Computed values

According to r²SCAN, LaIr$_{2}$O$_{6}$ (P$\bar{3}$1m, #162) has a calculated density of 8.38 g/cm³, an energy relative to competing phases of 56 meV per atom and a cohesive energy of 5.57 eV atom⁻¹.